Simulation summary

SbSI (antimony sulfoiodide) [Pnma], neutral point defect Sb_{I}, 24-atom host supercell by HSE06@PBE (remark: doubtful) => calculated largest eigenvalue gap in the neighborhood of the Fermi level 0.717 eV [observed: undoped SbSI (paraelectric, Pnma): optical gap 1.95 eV (300 K, optical absorption edge)]
CoAl6 [Immm], (110) surface, 11.3 Å film by DFT-r2SCAN => vacuum work function 4.28 eV
Ga6TeSe5 [Cm], neutral point defect V_{Ga} (site 6 of 6), 36-atom host supercell by rev-vdW-DF2 => calculated largest eigenvalue gap in the neighborhood of the Fermi level 0.767 eV, calculated electronic gap between occupied and empty levels 0.000 eV
NaMnH4(010) surface [Cmmm], t_film = 6.8 Å by DFT-PBEsol => geometric slab thickness excluding atomic radii 5.839 Å, minimum atomic pair distance r_min 1.635 Å